Computed values

Q: What does HSE give for a pair made of a substitutional Ca impurity at the Zr site and a substitutional Cl impurity at the O site (CaZr–ClO) in monoclinic ZrO2 (charge 0, spin 1/2, on the O site with 3 Zr at a mean 2.09 Å, about C1 symmetry, nucleus: Zr with 6 O at 2.06 to 2.19 Å and 1 Cl at 2.48 Å, 4.42 Å from the atom with the most spin) (remark: this charge is never the stable one)?
A: The quadrupole interaction constant eQV_zz/h for zirconium-91 is -33.5 MHz, the asymmetry of the EFG tensor is 0.45 and the N↑ − N↓ in the atom's Voronoi cell is 0.002 electrons.